{"compound": "lithium nickel fluoride LiNi3F12", "space_group": "P1", "method": "r2SCAN+U", "calculated density [g cm⁻³]": 4.08}
{"compound": "lithium nickel antimonide Li2NiSb", "space_group": "F-43m", "method": "DFT-PBE", "calculated density [g cm⁻³]": 5.55, "energy above the lowest-energy combination of other phases [meV atom⁻¹]": 15, "cohesive energy [eV atom⁻¹]": 3.12, "electronic density of states at the Fermi level N(E_F) [per eV per atom]": 0.41}
{"compound": "LiCuVO4", "space_group": "Imma", "method": "r2SCAN+U", "calculated density [g cm⁻³]": 4.34, "energy above the lowest-energy combination of other phases [meV atom⁻¹]": 0}
{"compound": "aluminum phosphide AlP", "space_group": "P4_2/mnm", "method": "DFT-r2SCAN", "calculated density [g cm⁻³]": 2.24, "energy above the lowest-energy combination of other phases [meV atom⁻¹]": 72, "cohesive energy [eV atom⁻¹]": 4.16, "expt.": "AlP (cubic, F-43m): density 2.4 g/cm³ (300 K); AlP (zincblende, F-43m): cohesive energy 4.2 eV per atom"}